Calculated properties

We ran HSE on Ti2CuGe [P4/mmm] and found that its volume is 14.8 Å³/atom.
When Mg3CdGe8 [R-3m] is calculated with HSE, the volume is 21.4 Å³/atom.
When WPd2Ag [#123] (+0.75% biaxial strain in the (001) plane) is calculated with EAM (force field), the volume is 16.5 Å³/atom.
We ran HSE on Ti4ZnInN2 [#187] (-3% uniaxial strain along [1-100]) and found that its volume is 13.3 Å³/atom.
We ran HSE on Ga4NSbPAs [I-4] and found that its volume is 20.0 Å³/atom.
When NaN3 [I4/mcm] is calculated with LDA, the volume is 11.5 Å³/atom.
When SrSn5 [#191] is calculated with LDA, the volume is 27.2 Å³/atom.
We ran r²SCAN on TaNbSi3C5 [P3m1] and found that its volume is 11.9 Å³/atom.
When Nb4VCN4 [P-6m2] is calculated with PET-OMat-S (machine-learned potential), the volume is 10.8 Å³/atom.
When YWN3 [#161] (at 10 GPa) is calculated with GGA-PBEsol, the volume is 11.4 Å³/atom.
We ran HISS on TiRh5 [#65] (at 15 GPa) and found that its volume is 12.9 Å³/atom.
When KAg3TiSe4 [#215] is calculated with GGA-PBEsol, the volume is 27.8 Å³/atom.
We ran CAM-B3LYP on AgGa3As2Se2 [#115] (+1.2% biaxial strain in the (110) plane) and found that its volume is 24.4 Å³/atom.
When Pb5ZnS3Se3 [#146] is calculated with MACE-MPA-0 (machine-learned potential), the volume is 33.2 Å³/atom.
When Sr2AlTaO6 [#12] is calculated with OFR2, the volume is 11.8 Å³/atom.
When Nb4Rh4Sn3Sb [P-43m] (-1% biaxial strain in the (111) plane) is calculated with GGA-PBEsol, the volume is 19.0 Å³/atom.